First-principles data

Q: What does the Wannier-Mott model (on r2SCAN's masses and permittivity) give for hexagonal LiSrP (space group P63/mmc, #194)?
A: The computed binding energy of the exciton associated with the optical gap is 0.05 eV.

Q: What does the Wannier-Mott model (on r2SCAN's masses and permittivity) give for orthorhombic Na3AlAs2 (space group Ibam, #72)?
A: The computed binding energy of the exciton associated with the optical gap is 0.04 eV.

Q: What does the Wannier-Mott model (on r2SCAN's masses and permittivity) give for orthorhombic KLi2P (space group Pmmn, #59)?
A: The computed binding energy of the exciton associated with the optical gap is 0.11 eV.

Q: What does the Wannier-Mott model (on r2SCAN's masses and permittivity) give for monoclinic LiZn2InSe4 (space group Pc, #7)?
A: The computed binding energy of the exciton associated with the optical gap is 0.05 eV.

Task: estimate the the Wannier-Mott model (on r2SCAN's masses and permittivity) result for Rb2PtC2 (space group P-3m1).
Answer: computed binding energy of the exciton associated with the optical gap 0.15 eV

Q: What does the Wannier-Mott model (on r2SCAN's masses and permittivity) give for rhombohedral AgVCl6 (space group R-3, #148)?
A: The computed binding energy of the exciton associated with the optical gap is 0.03 eV.

Q: What does the Wannier-Mott model (on r2SCAN's masses and permittivity) give for rhombohedral Al2S3 (space group R-3c, #167)?
A: The computed binding energy of the exciton associated with the optical gap is 0.12 eV.

Task: estimate the the Wannier-Mott model (on r2SCAN's masses and permittivity) result for trigonal Lu2InN3 (space group P-3m1, #164).
Answer: computed binding energy of the exciton associated with the optical gap 0.04 eV

Q: What does the Wannier-Mott model (on r2SCAN's masses and permittivity) give for tetragonal CsNa2Pb2Cl7 (space group P4/mmm, #123) (remark: by the Wannier-Mott model)?
A: The computed binding energy of the exciton associated with the optical gap is 0.14 eV.

Task: estimate the the Wannier-Mott model (on r2SCAN's masses and permittivity) result for olivine-type Mg2SiS4 (remark: by the Wannier-Mott model).
Answer: computed binding energy of the exciton associated with the optical gap 0.20 eV

Q: What does the Wannier-Mott model (on r2SCAN's masses and permittivity) give for BaAlSiH (space group P3m1) (remark: by the Wannier-Mott model)?
A: The computed binding energy of the exciton associated with the optical gap is 0.03 eV.